Simulation summary

compound; space group; theory; intraband plasma frequency [eV]; Fermi-surface rms average of v_F [×10⁵ m/s]; electrical resistivity times electron MFP [×10⁻¹⁶ Ω m²]; ω_p,min [eV]; largest principal plasma frequency [eV]; electrical resistivity times electron mean free path (ρ·λ) for transport along the best axis [×10⁻¹⁶ Ω m²]
Sc2Pd9Cu; P4/mmm; DFT (r2SCAN); 3.80; 2.86; 12.0; 3.16; 4.08; 11.1
Bi2Ta3S6; P63/mcm; DFT (r2SCAN); 2.48; 4.28; 35.8; 2.35; 2.54; 30.3
Pd6AlSn; P4/mmm; DFT (r2SCAN); 4.03; 3.80; 13.2; 3.99; 4.12; 12.2
Y₂Fe₃CoSi₄; P-4m2; DFT (r2SCAN); 2.95; 3.22; 19.6; 2.90; 3.06; 18.6
BaPt₂Ge₂; Cmcm; DFT (r2SCAN); 2.73; 4.93; 34.5; 2.40; 2.91; 30.2
Ca₃Mg₂Pd₄; C2/m; DFT (r2SCAN); 4.64; 6.57; 15.9; 3.88; 4.99; 13.4
CaPd₂Al; Pmmn; DFT (r2SCAN); 4.80; 7.69; 17.4; 2.66; 5.71; 13.1
TaNi₆Al; P4/mmm; DFT (r2SCAN); 2.27; 4.27; 44.4; 2.08; 2.35; 41.2